GeSi [P21] was studied in HSE, where its net magnetic moment equals 0.00 μB/atom.

Mo2ReSi [P4_2/mmc] was studied in GGA-PBEsol, where its net magnetic moment equals 0.00 μB/atom.

BaMn2Te5 [P4/nmm] was studied in r²SCAN+rVV10, where its net magnetic moment equals 0.00 μB/atom.

Within r²SCAN, Ca9Pd [P-31m] is found to have a net magnetic moment of 0.00 μB/atom.